| Formula | Space group | Functional | Energy of mixing from LiCu8 and AgCu8 in the I4/mmm structure [meV/atom] |
|---|---|---|---|
| LiAgCu16 | C2/m | GFN1-xTB (tight binding) | -3.286 |